Calculated properties

PBE0 predicts that Cs2TlGe3F9 in P1 has a DFT-PBE0 energy gap Eg of 5.84 eV.